* Ru (0001), bare, reaction Ta(NtBu)(NMe2)3 → C10H26N4Ta* + H* (by C-H scission; Ta(NtBu)(NMe2)3 = (tert-butylimido)tris(dimethylamido)tantalum) at a full inhibitor layer of aniline (bound by aniline → C6H6N* + ½ H2; 1.9 per nm²), surface cell area 1.57 nm²: r2SCAN+rVV10 TS bond length of the reacting C–H pair 1.71 angstrom, TS bond length of the reacting H–Ru pair 1.78 angstrom, TS bond length of the reacting C–Ru pair 2.60 angstrom
* hexagonal La2O3 (space group P-3m1), vacancy of O, charge -2, spin 1, on the O site with 4 La at a mean 2.39 Å, about C3v symmetry, nucleus: La with 7 O at 2.36 to 2.78 Å, 5.43 Å from the atom with the most spin, mean of 3 alike: PBEsol on HSE06 geometries (remark: hardly checked against measurements for such a metal; the orbital term is left out, and may be large; the isotropic part lacks core polarization) isotropic HFCC for lanthanum-139 -6.66 MHz, b(¹³⁹La) (A∥ = a_iso + 2b) 1.29 MHz
* Pca2₁ HfO2 with 6.25% Al on cation sites, compensated by vacancies on 1.56% of O sites, (001) film, -2% biaxial strain, Hf30Al2O63 SQS cell, single domain, axis 1 = long axis, axis 3 ∥ P (fluorite reference): DFT (PBEsol) (remark: not checked against measurements) e33 piezoelectric coefficient -0.40 C/m², e31 piezoelectric coefficient -0.34 C/m², e32 piezoelectric coefficient -1.38 C/m², e15 piezoelectric coefficient 0.07 C/m², e24 piezoelectric coefficient 1.03 C/m²
* gas-phase reaction SiMe3(NMe2) → SiHMe3 + MeN=CH2: transition-state theory on ωB97M-V//PBE0-D3(BJ) (remark: not checked against measurements) base-10 logarithm of the high-pressure limiting rate constant (in s⁻¹) at 200 °C -24.9, base-10 logarithm of the high-pressure limiting rate constant (in s⁻¹) at 300 °C -18.2, base-10 logarithm of the high-pressure limiting rate constant (in s⁻¹) at 400 °C -13.6
* amorphous HfO2 film surface with an areal OH density of 6.7/nm², tetrakis(dimethylamido)hafnium adsorbed on a full inhibitor layer of bis(dimethylamino)dimethylsilane (bound by SiMe2(NMe2)2 + H* → SiC4H12N* + C2H7N; 1.7 per nm²), surface cell area 1.19 nm²: transition-state theory on r2SCAN+rVV10 (remark: not checked against measurements; one patch of a glass that a learned potential made; with estimated vibrations) Arrhenius activation energy of molecular desorption at 250 °C 0.79 eV, log10(ν_des / s⁻¹) for desorption of the intact molecule at 250 °C 19.1, 150 °C rate constant for desorption as the intact molecule, as log10(k/s⁻¹) 9.6, 250 °C rate constant for desorption as the intact molecule, as log10(k/s⁻¹) 11.4, 350 °C rate constant for desorption as the intact molecule, as log10(k/s⁻¹) 12.7
* gas-phase reaction SiH3(OEt) → SiH2 + EtOH: transition-state theory on ωB97M-V//PBE0-D3(BJ) (remark: not checked against measurements) base-10 logarithm of the high-pressure limiting rate constant (in s⁻¹) at 200 °C -21.5, base-10 logarithm of the high-pressure limiting rate constant (in s⁻¹) at 300 °C -15.4, base-10 logarithm of the high-pressure limiting rate constant (in s⁻¹) at 400 °C -11.0
* SiC (space group P63mc, no. 186), 4H, (10-10)[0001] shear, all other stress components relaxed: DFT (r2SCAN) true shear stress at a shear strain of 1.4% 2.42 GPa, true shear stress at a shear strain of 3.5% 6.04 GPa, true shear stress at a shear strain of 7% 12.0 GPa, true shear stress at a shear strain of 10.5% 17.7 GPa, true shear stress at a shear strain of 14% 23.2 GPa, true shear stress at a shear strain of 17.5% 28.1 GPa
* Zr(NMe2)4 adsorbed on bare RuAl(110), molecular adsorption, coverage 1.00 nm⁻²: vdW-DF2 shortest bond length between an N atom of the adsorbate and an Ru atom of the surface 2.34 angstrom
* LiF (100) surface, reaction Li* + F* + SiBr4(g) → Li vacancy + LiBr(g) + SiFBr3(g) at a top Li atom (originally bonded to 5 F), 1.18 nm² supercell: r2SCAN+rVV10 (remark: this method missed its lab check on which materials etch) energy of the overall reaction per atom removed 3.11 eV
* wurtzite BeO (space group P63mc), Si on Be's site, charge +2, no free-carrier scattering, 1e20 defects/cm³: r2SCAN + T-matrix and Boltzmann transport (remark: this method missed its lab check on dopants that give free carriers; the defect's scattering is probably a little low) κL (⊥ c, 300 K) 193 W/m-K, phonon thermal conductivity parallel to the c-axis at room temperature 187 W/m-K
* beta-Si3N4 (space group P63/m, no. 176), aluminum dopant on a silicon site next to a carbon dopant on a silicon site (Al_Si–C_Si), charge 0, spin 1/2, about C1 symmetry, nucleus: N with 2 Si at 1.71 Å and 1 Al at 1.84 Å, 2.71 Å from the atom with the most spin: DD-PBE0 on HSE06 geometries a_iso(¹⁴N) 11.8 MHz, axial part b of the ¹⁴N hyperfine interaction (A∥ = a_iso + 2b) 6.80 MHz, quadrupolar coupling constant CQ for nitrogen-14 0.98 MHz, site spin magnetisation (Voronoi-cell integration) 0.121 electrons
* amorphous Ga-Zn oxide (Ga:Zn = 2:1), O atom (bonded to 1 Ga and 3 Zn at 1.96 to 2.02 Å), defect-free, quenched sample 2: LAK on r2SCAN geometries (remark: such values missed their lab check; a learned potential made the glass) C_Q(¹⁷O) 3.11 MHz
* zircon-type HfSiO4, phosphorus dopant on a silicon site next to an oxygen monovacancy (P_Si–V_O), ground-state configuration in each charge state: hybrid DFT (HSE06) (remark: a charge isn't stable at this strain; not checked against measurements) (+1/-1) charge transition level above the VBM at +2% biaxial strain in the (001) plane 5.713 eV
* *CHC → *C2 + *H on Mo3Si(110) (Si-terminated): rev-vdW-DF2 (remark: not checked against measurements) ΔE of reaction with adsorbates at infinite separation 0.51 eV
* InAl7N8 (space group Cm, no. 8), chlorine interstitial defect (Cl_i), alloy with an ordered atomic arrangement: r2SCAN with HSE06 band edges (remark: a lower state may be missing; not converged with the cell's size) ZPL for capture of a valence-band hole (initial charge state -1) 3.33 eV, Franck–Condon shift for hole capture at charge -1 0.93 eV, average phonon energy for hole capture in charge state -1 64 meV, lower bound on the electron–phonon coupling strength (Huang–Rhys S) for hole capture at defect charge -1 14.5, classical activation energy for non-radiative capture of a hole by the defect with charge -1 1.55 eV, emission bandwidth at room temperature for hole capture by a center of charge -1 0.62 eV
* quartz (SiO2) (space group P3221, no. 154), lithium dopant on a silicon site (Li_Si), under the most favourable growth conditions for the dopant, Δμ_Li = -3.14 eV and Δμ_Si = -6.86 eV relative to the elemental phases: r2SCAN with HSE06 band edges + a polaron self-interaction correction (remark: not checked against measurements) formation energy at the VBM for charge state -2 13.03 eV, formation energy ΔEf with the Fermi level at the center of the bandgap 5.23 eV